Q: What does rev-vdW-DF2 give for TiI4 adsorbed on the clean Cu(111) surface (non-dissociative adsorption, θ = 1.14 nm⁻²)?
A: The shortest bond from adsorbate Ti to surface Cu is 2.34 angstrom.